Simulation summary

Crystal & Symmetry & Method & Calculated energy band gap [eV] \\
\hline
Cd$_2$Zn$_5$STe$_6$ & R3m & r²SCAN & 0.7 \\
Sc$_2$Hf$_2$O$_5$Se$_2$ & I4/mmm & DD-RSH-CAM & 2.8 \\